* w-aluminium nitride, Sb atom occupying a N lattice site (Sb$_\text{N}$), charge +3, spin 3/2, about C3v symmetry, nucleus: Al with 3 N at 1.82 to 1.83 Å and 1 Sb at 2.55 Å, 2.55 Å from the atom with the most spin, mean of 3 alike: DD-PBE0 on HSE06 geometries (remark: the ground state is unsure) ²⁷Al C$_{Q}$ 22.4 MHz, N↑ − N↓ in the atom's Voronoi cell 0.120 electrons